Simulation summary

Within GGA-PBEsol, rhombohedral Ti$_{4}$C$_{3}$ (R3m) (same cell size and shape as Mo$_{4}$C$_{3}$) (remark: doubtful) is found to have a resistivity ρ at 300 K of 75.8 μΩ-cm.